DFT results

Ga5CuSe8 (space group P-42m) by r2SCAN+rVV10 -> density 5.29 g/cm³, energy above competing phases 0 meV/atom, cohesive energy 3.58 eV/atom
Hf2GdN3 (space group P-3m1) by r2SCAN -> formation energy -1.9 eV/atom
CdAg2SiSe3S (space group Cm) by G0W0@r2SCAN -> calculated excess of the least direct gap over the band gap by G0W0, before the exciton 0.11 eV
CdSc2Se4 (space group Fd-3m) by r2SCAN -> volume 26 Å³/atom
Ti7MoO8(SO4)8 (space group P1) by r2SCAN -> formation energy -2.1 eV/atom
alpha-PbO2-type TiO2(111) surface by r2SCAN+rVV10 -> surface energy 1.3 J/m2 [lab value: TiO2 (rutile, P42/mnm): mean surface energy 2.2 J/m² (calorimetry)]
CaSc2O4 (space group Fd-3m), (100) surface by r2SCAN (remark: may be polar) -> surface energy 1.8 J/m2
Sn4Cd4Sr3 (space group Immm) by r2SCAN -> shear modulus 24 GPa, Young's modulus 62 GPa